Crystal	Space group	System	Functional	Result
tetragonal PdPt$_3$	I4/mmm	at the lattice parameters of PdCu$_3$	GGA-PBEsol	basal-plane ρλ 3.669 10⁻¹⁶ Ω m²; (ρλ)_c 4.055 10⁻¹⁶ Ω m²
cubic silver	Fm-3m	(111) biaxial strain, ε = +3%	LAK	basal-plane ρλ 9.374 10⁻¹⁶ Ω m²; (ρλ)_c 9.244 10⁻¹⁶ Ω m²; half-trace of the in-plane stress tensor (compression negative) 2.959 GPa